pristine C54 TiSi<sub>2</sub>(001), surface Ti atom (bonded to H and 8 Si, and to S of the adsorbate; level with the adsorbate-free surface's top heavy atom) beside reacted H2S (split into SH (on Si and Ti) and H (on Si and Ti)), adsorption density 0.64 nm⁻²
functional: RPBE ΔSCF on r2SCAN+rVV10 geometries
remark: its lab check passed, but had no case like this; the thin slab distorts; the surface is metastable, as it has a lower form; its calibration, in a metal, may not carry over; other products may be lower
binding energy E<sub>b</sub> of the titanium 2p3/2 level with respect to the Fermi energy after calibration to one experimental line: 453.97 eV